First-principles data

(001)-oriented polar orthorhombic Hf0.5Zr0.5O2 (space group Pca2_1) between short-circuited titanium-terminated TiN(111) electrodes, 8 cation planes (ordered alloy), rock-salt TiN under strain to fit the film, abrupt single-domain interfaces, polarization taken relative to cubic fluorite, Ta for the metal of the electrode's first plane at the top interface, polarized away from the top interface by r²SCAN+rVV10 (remark: the same calculation in HSE06 missed its lab check; the film became distorted at an interface) → electron injection barrier at the electrode from which the polarization points away 0.98 eV, n-type SBH (polarization into the interface) 0.39 eV, EF − EV at the interface that the polarisation points away from 3.60 eV, Φp (P pointing toward the interface) 4.19 eV
wurtzite Al0.67Sc0.33N(0001) film sandwiched between two Mo(110) electrodes under short-circuit boundary conditions, 8 cation planes thick, ordered alloy with zigzag chains of the rarer cation, bcc Mo strained to fit the film, single domain, with 1/3 O added for each outermost cation at its top interface, polarized away from the top interface by PBEsol on r²SCAN+rVV10 geometries (remark: the same calculation in HSE06 missed its lab check; an interface reacted) → electron injection barrier at the electrode from which the polarization points away 1.13 eV, n-type SBH (polarization into the interface) 1.14 eV, EF − EV at the interface that the polarisation points away from 1.70 eV, Φp (P pointing toward the interface) 1.69 eV